| crystal | system | method | remark | Zr 3d5/2 core-level binding energy (CLBE, from the surface's pre-adsorption vacuum level, aligned to one measured peak) [eV] |
|---|---|---|---|---|
| hydroxylated monoclinic ZrO2 (-111) facet with 4.5 μ-OH groups per nm² | surface Zr atom (bonded to 6 O, and to O of the adsorbate; 1.5 Å below the adsorbate-free surface's top heavy atom; one of 2 alike) beside reacted hexafluoroacetylacetone (enol) (split into C5HF6O2 (on Zr) and H (on O)), surface coverage 0.75 nm⁻² | r2SCAN ΔSCF on r2SCAN+rVV10 geometries | its lab check passed, but had no case like this; its calibration, in a metal, may not carry over; other products may be lower; less sure for a transition metal in a compound | 186.19 |